Simulation summary

wurtzite CoO(0001) with 5.7 bridging OH per nm² (a model of cobalt's native oxide), bis(ethylcyclopentadienyl)ruthenium adsorbed on a full inhibitor layer of acetic acid (bound by AcOH + OH* → C2H3O2* + H2O; 5.7 per nm²), less one molecule per cell,, 1.40 nm² cell, gas at 10 Pa; transition-state theory on r2SCAN+rVV10 (remark: not checked against measurements; with estimated vibrations); log₁₀ of the equilibrium fractional surface coverage of the undissociated molecule at 250 °C, reactions excluded: -7.1
Cu2O(100) with 5.6 bridging OH per nm² (a model of copper's native oxide), H2 adsorbed on a full inhibitor layer of acetic acid (bound by AcOH + OH* → C2H3O2* + H2O; 5.6 per nm²), 1.43 nm² cell, gas at 10 Pa; transition-state theory on r2SCAN+rVV10 (remark: this method missed its lab check on layers' densities and losses; the reference surface relaxed to a lower form); log₁₀ of the equilibrium fractional surface coverage of the undissociated molecule at 250 °C, reactions excluded: -8.2
bare Cu(100), H2 adsorbed, 1.01 nm² cell, gas at 10 Pa; transition-state theory on r2SCAN+rVV10; log₁₀ of the equilibrium fractional surface coverage of the undissociated molecule at 250 °C, reactions excluded: -8.7
bare Ru(0001), HfCl4 adsorbed on a full inhibitor layer of butanoic acid (bound by nPrCOOH → C4H7O2* + ½ H2; 6.3 per nm²), less one molecule per cell,, 1.57 nm² cell, gas at 10 Pa; transition-state theory on r2SCAN+rVV10 (remark: not checked against measurements; with estimated vibrations); log₁₀ of the equilibrium fractional surface coverage of the undissociated molecule at 250 °C, reactions excluded: -10.2
a-SiO2 slab with 4.1 surface OH per nm², (2,4-dimethylpentadienyl)(ethylcyclopentadienyl)ruthenium adsorbed on a full inhibitor layer of acetic acid (bound by AcOH + OH* → C2H3O2* + H2O; 3.4 per nm²), 1.45 nm² periodic slab, gas held at 10 Pa; transition-state theory on optB88-vdW//r2SCAN+rVV10 (remark: not checked against measurements; crowded by its periodic images; one patch of a glass that a learned potential made; the slab has a lower form; with estimated vibrations); log₁₀ of the equilibrium fractional surface coverage of the undissociated molecule at 250 °C, reactions excluded: -5.7
amorphous Al2O3 with 7.2 OH per nm², WF6 adsorbed on a full inhibitor layer of aniline (bound by aniline + OH* → C6H6N* + H2O; 4.5 per nm²), 1.11 nm² cell, gas at 10 Pa; transition-state theory on rev-vdW-DF2//r2SCAN+rVV10 (remark: not checked against measurements; one patch of a glass that a learned potential made; the slab has a lower form; with estimated vibrations); log₁₀ of the equilibrium fractional surface coverage of the undissociated molecule at 400 °C, reactions excluded: -10.6
(0001)-oriented 4H-SiC whose topmost Si atoms each carry one chemisorbed H, bis(ethylcyclopentadienyl)ruthenium adsorbed, 0.98 nm² periodic slab, gas held at 10 Pa; transition-state theory on rev-vdW-DF2//r2SCAN+rVV10 (remark: not checked against measurements; crowded by its periodic images; on the hexagonally stacked one of this polytype's two terraces); log₁₀ of the equilibrium fractional surface coverage of the undissociated molecule at 250 °C, reactions excluded: -7.6
bare TiN(100), MoO2Br2 adsorbed on a full inhibitor layer of aniline (bound by aniline → C6H6N* + ½ H2; 4.5 per nm²), 1.78 nm² cell, gas at 10 Pa; transition-state theory on r2SCAN+rVV10 (remark: not checked against measurements; it binds more strongly between the inhibitors; its electronic state is in doubt; with estimated vibrations); log₁₀ of the equilibrium fractional surface coverage of the undissociated molecule at 400 °C, reactions excluded: -10.7
a-HfO2 slab with 6.7 surface OH per nm², thiophene adsorbed, 1.19 nm² periodic slab, gas held at 10 Pa; transition-state theory on r2SCAN+rVV10 (remark: not checked against measurements; one patch of a glass that a learned potential made); log₁₀ of the equilibrium fractional surface coverage of the undissociated molecule at 250 °C, reactions excluded: -5.0
β-Si3N4(0001) surface with OH and NH densities of 6.0 and 6.0 nm⁻², respectively, MoO2Cl2 adsorbed on a full inhibitor layer of (dimethylamino)trimethylsilane (bound by SiMe3(NMe2) + H* → SiC3H9* + C2H7N; 2.0 per nm²), less one molecule per cell,, 1.50 nm² periodic slab, gas held at 10 Pa; transition-state theory on r2SCAN+rVV10 (remark: not checked against measurements; the slab has a lower form; with estimated vibrations); log₁₀ of the equilibrium fractional surface coverage of the undissociated molecule at 400 °C, reactions excluded: -7.2
clean (110) surface of tungsten, (cyclopentadienyl)tris(dimethylamido)hafnium adsorbed on a full inhibitor layer of ethanethiol (bound by EtSH → C2H5S* + ½ H2; 6.1 per nm²), less one molecule per cell,, 1.48 nm² periodic slab, gas held at 10 Pa; transition-state theory on optB88-vdW//r2SCAN+rVV10 (remark: not checked against measurements; with estimated vibrations); log₁₀ of the equilibrium fractional surface coverage of the undissociated molecule at 250 °C, reactions excluded: -10.5
clean (110) surface of molybdenum, MoCl5 adsorbed on a full inhibitor layer of HCOOH (bound by HCOOH → CHO2* + ½ H2; 7.2 per nm²), less one molecule per cell,, 1.54 nm² periodic slab, gas held at 10 Pa; transition-state theory on rev-vdW-DF2//r2SCAN+rVV10 (remark: not checked against measurements; with estimated vibrations); log₁₀ of the equilibrium fractional surface coverage of the undissociated molecule at 400 °C, reactions excluded: -0.1
a-TiO2 slab with 4.1 surface OH per nm², bis(ethylcyclopentadienyl)ruthenium adsorbed on a full inhibitor layer of pyridine (bound by pyridine + H* → C5H6N*; 1.4 per nm²), 1.46 nm² periodic slab, gas held at 10 Pa; transition-state theory on r2SCAN+rVV10 (remark: not checked against measurements; one patch of a glass that a learned potential made; the reference layer relaxed to a lower form; with estimated vibrations); log₁₀ of the equilibrium fractional surface coverage of the undissociated molecule at 250 °C, reactions excluded: -5.8
pristine Si0.5Ge0.5(100) with tilted dimers in a p(2×2) arrangement, Ge2H6 adsorbed, 1.22 nm² periodic slab, gas held at 10 Pa; transition-state theory on HSE06-D3(BJ)//r2SCAN+rVV10 (remark: not checked against measurements; one random arrangement of the alloy); log₁₀ of the equilibrium fractional surface coverage of the undissociated molecule at 250 °C, reactions excluded: -4.0